First-principles data

We ran r²SCAN on Ca2Pd5P2 (space group P4/mmm, #123) and found that its unscreened Drude plasma frequency ħω_p is 3.08 eV, its smallest eigenvalue of the unscreened plasma frequency tensor is 2.91 eV, its lowest volume plasmon energy E_p is 13.37 eV, its −Re(ε)/Im(ε) at a wavelength of 633 nm is 0.29, its α_s (opaque sample) is 41 % and its light transmittance τ_v of a 10 nm layer is 24 %. We ran r2SCAN+rVV10 on C16H13NO2 (space group P-1) and found that its NN C–H separation is 1.08 Å, its NN C–N separation is 1.29 Å, its NN C–O separation is 1.36 Å and its shortest C–C distance is 1.37 Å. We ran r²SCAN on Gd2Ir2Cu (space group Immm, #71) and found that its V_zz at the Gd nucleus is -13.2 ×10²¹ V/m², its asymmetry parameter of the electric field gradient at Gd is 0.89, its size of the Gd NMR quadrupolar coupling C_Q is 404 MHz, its highest ν_NQR(Gd) is 227 MHz, its V_zz at the Cu nucleus is 6.45 ×10²¹ V/m² and its asymmetry parameter of the electric field gradient at Cu is 0.20. We ran HSE on BaMgCdCl6 (space group P-31c, #163) and found that its theoretical direct gap E_g^dir is 5.85 eV and its theoretical band gap including spin-orbit coupling is 5.82 eV. When CaHf(AsO4)2 (space group C2/m) is calculated with r²SCAN, the Pugh's ratio B/G is 1.49, the compressional wave velocity is 4.90 km/s, the transverse elastic wave velocity v_t is 2.91 km/s, the Debye sound velocity v_D is 3.22 km/s, the Debye temperature is 398 K and the minimum lattice contribution to the thermal conductivity is 1.0 W/(m K). We ran r²SCAN on LaFe2In (space group Pmma) and found that its plasma energy ħω_p is 3.14 eV, its r.m.s. Fermi speed is 3.17 ×10⁵ m/s, its λ × ρ_0 is 18.7 ×10⁻¹⁶ Ω m², its plasma frequency along the direction where it is lowest is 2.75 eV, its maximum plasma frequency is 3.37 eV and its product of bulk resistivity and mean free path (ρ_0λ) along the optimal axis is 16.3 ×10⁻¹⁶ Ω m². When YbBiO2I (space group P21/m) is calculated with HSE, the theoretical energy gap is 1.21 eV. When Ba2Rh4InSn3 (space group P-4m2) is calculated with r²SCAN, the R(450 nm) is 51 %, the R(550 nm) is 59 %, the R(633 nm) is 53 % and the R(650 nm) is 53 %.